- TiReTc (space group P4/mmm): DFT-r2SCAN density 12.44 g/cc, cohesive energy (E_coh) 6.54 eV atom⁻¹, Fermi-level density of states 0.533 per eV per atom
- Zr3Ta2Ir3N (space group P63/mcm): DFT-r2SCAN density 13.83 g/cc, formation energy with respect to competing phases -28 meV/atom, cohesive energy (E_coh) 7.66 eV atom⁻¹, Fermi-level density of states 0.62 per eV per atom
- Rh3ZnAl2 (space group P-3m1): DFT-r2SCAN density 8.98 g/cc, formation energy with respect to competing phases -2 meV/atom, cohesive energy (E_coh) 5.14 eV atom⁻¹, Fermi-level density of states 0.20 per eV per atom
- La2Y2Sn3Si (space group Amm2): DFT-r2SCAN density 6.11 g/cc, Fermi-level density of states 0.53 per eV per atom
- HgSb₂S₄ (space group No. 12): DFT-r2SCAN density 5.14 g/cc, formation energy with respect to competing phases 21 meV/atom, cohesive energy (E_coh) 2.75 eV atom⁻¹
- IrGeAs (space group No. 31): DFT-r2SCAN density 11.03 g/cc, formation energy with respect to competing phases 6 meV/atom, cohesive energy (E_coh) 5.03 eV atom⁻¹
- CaSb₂O₆ (space group No. 150): DFT-r2SCAN density 5.52 g/cc, formation energy with respect to competing phases 29 meV/atom, cohesive energy (E_coh) 4.73 eV atom⁻¹
- K₂NaAlF₆ (space group No. 225): DFT-r2SCAN density 3.05 g/cc, formation energy with respect to competing phases -47 meV/atom, cohesive energy (E_coh) 4.64 eV atom⁻¹ [observed: density 2.99 g/cm³ (elpasolite, measured specific gravity)]
- Y3Sc3ReTe2 (space group P-62m): DFT-r2SCAN density 6.25 g/cc, formation energy with respect to competing phases -35 meV/atom, cohesive energy (E_coh) 4.85 eV atom⁻¹, Fermi-level density of states 0.66 per eV per atom
- B2 IrAl (space group No. 221): DFT-r2SCAN density 13.54 g/cc, formation energy with respect to competing phases -127 meV/atom, Fermi-level density of states 0.19 per eV per atom [observed: density 13.709 g/cm³ (X-ray)]
- Li₂TiWO₆ (space group No. 146): DFT-r2SCAN density 5.68 g/cc, formation energy with respect to competing phases 11 meV/atom, cohesive energy (E_coh) 5.97 eV atom⁻¹
- HfBe₂ (space group No. 191): r2SCAN+rVV10 density 8.37 g/cc, formation energy with respect to competing phases 6 meV/atom, cohesive energy (E_coh) 5.01 eV atom⁻¹, Fermi-level density of states 0.49 per eV per atom [observed: density 8.322 g/cm³ (X-ray density)]
- Li₄Mg₂AlSi (space group No. 115): DFT-r2SCAN density 1.59 g/cc, formation energy with respect to competing phases 38 meV/atom, cohesive energy (E_coh) 2.42 eV atom⁻¹, Fermi-level density of states 0.18 per eV per atom
- Ti₃B₄C (space group No. 166): DFT-r2SCAN density 4.62 g/cc, formation energy with respect to competing phases 8 meV/atom, cohesive energy (E_coh) 6.88 eV atom⁻¹, Fermi-level density of states 0.11 per eV per atom
- Tl₂Cu₂TiTe₄ (space group No. 12): r2SCAN+rVV10 density 7.68 g/cc, cohesive energy (E_coh) 3.52 eV atom⁻¹, Fermi-level density of states 0.075 per eV per atom
- BaCaPd (space group No. 62): DFT-r2SCAN density 4.24 g/cc, cohesive energy (E_coh) 3.21 eV atom⁻¹
- Pb₂SbTe (space group No. 129): DFT-r2SCAN density 8.26 g/cc, formation energy with respect to competing phases 74 meV/atom, cohesive energy (E_coh) 2.82 eV atom⁻¹, Fermi-level density of states 0.47 per eV per atom
- VRe2B4 (space group Immm): DFT-PBE density 12.05 g/cc, formation energy with respect to competing phases 134 meV/atom, cohesive energy (E_coh) 6.98 eV atom⁻¹, Fermi-level density of states 0.40 per eV per atom
- RbIn₃Sn (space group No. 107): DFT-r2SCAN density 5.74 g/cc, formation energy with respect to competing phases -9 meV/atom, cohesive energy (E_coh) 2.49 eV atom⁻¹, Fermi-level density of states 0.22 per eV per atom
- CaMgZn₂Si₂ (space group No. 187): DFT-r2SCAN density 3.74 g/cc, formation energy with respect to competing phases 91 meV/atom, cohesive energy (E_coh) 2.93 eV atom⁻¹, Fermi-level density of states 0.21 per eV per atom
- Ba₅Tl₅Pb (space group No. 187): DFT-r2SCAN density 7.66 g/cc, formation energy with respect to competing phases 72 meV/atom, cohesive energy (E_coh) 2.64 eV atom⁻¹, Fermi-level density of states 0.44 per eV per atom
- Rb₂TlSbI₆ (space group No. 87): r2SCAN+rVV10 density 4.54 g/cc, formation energy with respect to competing phases 43 meV/atom, cohesive energy (E_coh) 2.51 eV atom⁻¹
- CClOF₃ (space group No. 8): rev-vdW-DF2 density 1.80 g/cc, formation energy with respect to competing phases 137 meV/atom
- CaAuZn₂P₂ (space group No. 194): DFT-PBEsol density 6.34 g/cc, Fermi-level density of states 0.13 per eV per atom